DFT results

When tetragonal Cr2O4P2Th3 in I4/mmm, no. 139 is calculated with r²SCAN, the calculated density is 8.72 g/cc, the signed distance to the hull of all other phases (positive above) is -25 meV/atom, the cohesive energy E_c is 6.64 eV atom⁻¹ and the N(E_F) is 0.09 per eV per atom. We ran r2SCAN+U on cubic BaMn2O6Sr in Fm-3m, no. 225 and found that its calculated density is 6.23 g/cc and its signed distance to the hull of all other phases (positive above) is 104 meV/atom. When tetragonal Ge2Os2Sr in I4/mmm, no. 139 is calculated with r²SCAN, the calculated density is 10.67 g/cc, the signed distance to the hull of all other phases (positive above) is 83 meV/atom, the cohesive energy E_c is 5.39 eV atom⁻¹ and the N(E_F) is 0.53 per eV per atom. When monoclinic CuGeO6Te in Pc, no. 7 is calculated with r²SCAN, the calculated density is 6.43 g/cc, the signed distance to the hull of all other phases (positive above) is 27 meV/atom and the cohesive energy E_c is 4.20 eV atom⁻¹. We ran GGA-PBE on hexagonal Ag5Eu in P6/mmm, no. 191 and found that its calculated density is 8.75 g/cc, its signed distance to the hull of all other phases (positive above) is -6 meV/atom, its cohesive energy E_c is 2.61 eV atom⁻¹ and its N(E_F) is 0.55 per eV per atom. When tetragonal Rh2Si2Th in I4/mmm, no. 139 is calculated with r²SCAN, the calculated density is 9.62 g/cc, the signed distance to the hull of all other phases (positive above) is -66 meV/atom, the cohesive energy E_c is 6.37 eV atom⁻¹ and the N(E_F) is 0.54 per eV per atom. When orthorhombic Fe2Mn2O5 in Cmcm, no. 63 is calculated with r2SCAN+rVV10, the calculated density is 5.56 g/cc, the signed distance to the hull of all other phases (positive above) is 50 meV/atom, the cohesive energy E_c is 5.26 eV atom⁻¹ and the N(E_F) is 0.08 per eV per atom. When hexagonal B4Co11Pr3 in P6/mmm, no. 191 is calculated with GGA-PBE, the calculated density is 8.26 g/cc, the signed distance to the hull of all other phases (positive above) is 34 meV/atom and the N(E_F) is 0.90 per eV per atom. When rhombohedral BaBi2S4 in R-3m, no. 166 is calculated with r2SCAN+rVV10, the calculated density is 5.84 g/cc, the signed distance to the hull of all other phases (positive above) is 138 meV/atom and the cohesive energy E_c is 3.75 eV atom⁻¹. We ran r2SCAN+rVV10 on trigonal Ag2Cl4LiNa in P3m1, no. 156 and found that its calculated density is 4.01 g/cc and its cohesive energy E_c is 3.17 eV atom⁻¹. When monoclinic iron(III) antimonate in P2/c, no. 13 is calculated with r²SCAN, the calculated density is 6.13 g/cc and the cohesive energy E_c is 4.69 eV atom⁻¹. As measured, FeSbO4 (rutile, P42/mnm) has a density of 6 g/cm³ (powder). We ran r²SCAN on hexagonal NiO3Ra in P63/mmc, no. 194 and found that its calculated density is 7.90 g/cc and its cohesive energy E_c is 4.83 eV atom⁻¹. We ran r2SCAN+rVV10 on orthorhombic CsCuO2 in Cmcm, no. 63 and found that its calculated density is 4.44 g/cc, its signed distance to the hull of all other phases (positive above) is -57 meV/atom and its cohesive energy E_c is 3.82 eV atom⁻¹. We ran r2SCAN+U+rVV10 on orthorhombic cobalt hydroxyfluoride in Pmn21, no. 31 and found that its calculated density is 4.38 g/cc and its signed distance to the hull of all other phases (positive above) is -34 meV/atom. When monoclinic Cl6NbW in C2, no. 5 is calculated with r2SCAN+U+rVV10, the calculated density is 4.37 g/cc and the signed distance to the hull of all other phases (positive above) is 64 meV/atom. We ran r²SCAN on K3CaMgSbO6 in C2 and found that its calculated density is 3.93 g/cc, its signed distance to the hull of all other phases (positive above) is 9 meV/atom and its cohesive energy E_c is 4.34 eV atom⁻¹. When rhombohedral germylsodium in R3m, no. 160 is calculated with r²SCAN, the calculated density is 1.80 g/cc and the cohesive energy E_c is 2.44 eV atom⁻¹. When CaLaAl2 in Amm2 is calculated with r²SCAN, the calculated density is 3.29 g/cc, the signed distance to the hull of all other phases (positive above) is 73 meV/atom, the cohesive energy E_c is 3.63 eV atom⁻¹ and the N(E_F) is 0.85 per eV per atom. We ran r²SCAN on La2Au6Sb3 in R-3m and found that its calculated density is 11.48 g/cc, its signed distance to the hull of all other phases (positive above) is 78 meV/atom, its cohesive energy E_c is 3.86 eV atom⁻¹ and its N(E_F) is 0.32 per eV per atom. We ran r²SCAN on tetragonal F6K2V in I4/mmm, no. 139 and found that its calculated density is 2.95 g/cc, its signed distance to the hull of all other phases (positive above) is 20 meV/atom and its cohesive energy E_c is 4.51 eV atom⁻¹. We ran r²SCAN on CuZn2InSe4 in I-42m and found that its calculated density is 5.49 g/cc, its signed distance to the hull of all other phases (positive above) is 5 meV/atom and its cohesive energy E_c is 3.12 eV atom⁻¹. We ran r²SCAN on cubic Bi3Ca in Pm-3m, no. 221 and found that its calculated density is 9.02 g/cc, its signed distance to the hull of all other phases (positive above) is 74 meV/atom, its cohesive energy E_c is 2.63 eV atom⁻¹ and its N(E_F) is 0.41 per eV per atom. When rhombohedral AgBaFeIrO6 in R3, no. 146 is calculated with r2SCAN+U, the calculated density is 7.99 g/cc and the signed distance to the hull of all other phases (positive above) is 88 meV/atom. When A15 Nb3Al in Pm-3n is calculated with GGA-PBE, the calculated density is 7.24 g/cc, the signed distance to the hull of all other phases (positive above) is 37 meV/atom, the cohesive energy E_c is 6.28 eV atom⁻¹ and the N(E_F) is 1.75 per eV per atom. In experiments on Nb3Al (Pm-3n), the density is 7.272 g/cm³ (X-ray). When rhombohedral Bi2Er2Ni in R3m, no. 160 is calculated with r²SCAN, the calculated density is 10.59 g/cc, the signed distance to the hull of all other phases (positive above) is 30 meV/atom and the N(E_F) is 0.13 per eV per atom. We ran r²SCAN on BaNi5InP2 in P4/mmm and found that its calculated density is 7.07 g/cc, its signed distance to the hull of all other phases (positive above) is 11 meV/atom, its cohesive energy E_c is 4.42 eV atom⁻¹ and its N(E_F) is 0.59 per eV per atom. When Pa2Pt5In4 in R3m is calculated with r²SCAN, the calculated density is 13.68 g/cc, the signed distance to the hull of all other phases (positive above) is 57 meV/atom, the cohesive energy E_c is 5.41 eV atom⁻¹ and the N(E_F) is 0.84 per eV per atom. When trigonal EuGeHIn in P3m1, no. 156 is calculated with r²SCAN, the calculated density is 6.80 g/cc, the signed distance to the hull of all other phases (positive above) is 26 meV/atom, the cohesive energy E_c is 3.19 eV atom⁻¹ and the N(E_F) is 0.03 per eV per atom. When tetragonal GeNdPt in I41md, no. 109 is calculated with GGA-PBE, the calculated density is 10.12 g/cc, the signed distance to the hull of all other phases (positive above) is 28 meV/atom and the N(E_F) is 0.69 per eV per atom. When tetragonal AuMnPd in I4mm, no. 107 is calculated with GGA-PBE, the calculated density is 12.38 g/cc, the signed distance to the hull of all other phases (positive above) is 22 meV/atom, the cohesive energy E_c is 3.73 eV atom⁻¹ and the N(E_F) is 0.34 per eV per atom. We ran r2SCAN+rVV10 on tetragonal Hg5In2Te8 in I-4m2, no. 119 and found that its calculated density is 7.18 g/cc, its signed distance to the hull of all other phases (positive above) is -4 meV/atom and its cohesive energy E_c is 2.20 eV atom⁻¹. Experiment gives Hg5In2Te8 (cubic, sphalerite type, F-43m) a density of 7.4069 g/cm³ (calculated from lattice parameter). We ran r²SCAN on tetragonal Er2Ge2Mg in P4/mbm, no. 127 and found that its calculated density is 7.75 g/cc, its signed distance to the hull of all other phases (positive above) is -25 meV/atom and its N(E_F) is 0.24 per eV per atom.